Computed values

Compound & Method & Remark & Result \\
\hline
a-In$_{2}$O$_{3}$-SnO$_{2}$-HfO$_{2}$-ZnO (molar ratio 28.2:37.2:28.2:6.4) & r2SCAN with HSE06's shift & a learned potential made the glass & refractive index at 633 nm 2.082 \\
a-Si$_{0.7}$B$_{0.3}$O$_{0.7}$N$_{0.76}$ & r2SCAN with HSE06's shift & a learned potential made the glass & theoretical Tauc gap 4.76 eV; refractive index at 633 nm 1.733 \\
a-La$_{2}$O$_{3}$-Al$_{2}$O$_{3}$-SrO (molar ratio 26.7:26:47.3) & r2SCAN with HSE06's shift & a learned potential made the glass & theoretical Tauc gap 5.24 eV; refractive index at 633 nm 1.870 \\
a-Hf$_{0.72}$Mg$_{0.23}$Al$_{0.05}$O$_{1.12}$N$_{0.42}$ & r2SCAN & a learned potential made the glass & static dielectric constant 19.3 \\
a-Ge$_{50}$Se$_{24}$As$_{17}$Te$_{9}$ & r2SCAN & a learned potential made the glass & static dielectric constant 20.3 \\
a-In$_{2}$O$_{3}$-SnO$_{2}$-ZnO (30 mol% SnO$_{2}$ and 27.1 mol% ZnO, balance In$_{2}$O$_{3}$) & r2SCAN+rVV10 & a learned potential made the glass & density 6.566 g/cm³; Young's modulus 107 GPa; mean coordination of the cations 5.39; mean bond length 2.112 Å; formation energy -1.73 eV/atom \\
a-Si–Mg–O–N (29.2 at.% Si, 12.5 at.% Mg, 32.6 at.% O and 25.6 at.% N) & r2SCAN with HSE06's shift & a learned potential made the glass & theoretical Tauc gap 5.37 eV; refractive index at 633 nm 1.782 \\
a-SiO$_{2}$-Na$_{2}$O-La$_{2}$O$_{3}$ (molar ratio 76.5:14.2:9.3) & r2SCAN with HSE06's shift & a learned potential made the glass & refractive index at 633 nm 1.579 \\
a-Al$_{0.63}$Ca$_{0.17}$Zr$_{0.12}$Si$_{0.08}$O$_{0.76}$N$_{0.51}$ & r2SCAN with HSE06's shift & a learned potential made the glass & theoretical Tauc gap 4.18 eV; refractive index at 633 nm 1.947 \\
amorphous SrO/Al$_{2}$O$_{3}$/B$_{2}$O$_{3}$-doped SiO$_{2}$ (14.7 mol% SrO, 2.6 mol% Al$_{2}$O$_{3}$ and 2.6 mol% B$_{2}$O$_{3}$) & r2SCAN with HSE06's shift & a learned potential made the glass & theoretical Tauc gap 6.83 eV; refractive index at 633 nm 1.515 \\
a-Si$_{0.54}$Mg$_{0.46}$O$_{0.99}$N$_{0.37}$ & r2SCAN+rVV10 & a learned potential made the glass & density 2.863 g/cm³; Young's modulus 126 GPa; mean coordination of the cations 4.39; mean bond length 1.870 Å; formation energy -2.45 eV/atom \\
amorphous Ti82Nb18 oxide & r2SCAN+rVV10 & a learned potential made the glass & density 4.126 g/cm³; Young's modulus 121 GPa; mean coordination of the cations 5.69; mean bond length 1.945 Å; formation energy -3.20 eV/atom \\
a-SiO$_{2}$-Nb$_{2}$O$_{5}$-TiO$_{2}$ (molar ratio 60.2:20.5:19.3) & r2SCAN+rVV10 & a learned potential made the glass & density 3.133 g/cm³; Young's modulus 66.2 GPa; mean coordination of the cations 4.57; mean bond length 1.781 Å; formation energy -2.94 eV/atom \\
a-Si$_{0.76}$Y$_{0.24}$O$_{0.68}$N$_{0.8}$ & r2SCAN & a learned potential made the glass & static dielectric constant 10.9 \\
a-SiO$_{2}$-B$_{2}$O$_{3}$-Al$_{2}$O$_{3}$ (molar ratio 75:13.8:11.2) & r2SCAN with HSE06's shift & a learned potential made the glass & theoretical Tauc gap 7.26 eV; refractive index at 633 nm 1.480 \\
a-TiO$_{2}$-Ta$_{2}$O$_{5}$-La$_{2}$O$_{3}$-BaO (molar ratio 48:21.3:12:18.7) & r2SCAN with HSE06's shift & a learned potential made the glass & theoretical Tauc gap 4.49 eV; refractive index at 633 nm 2.101 \\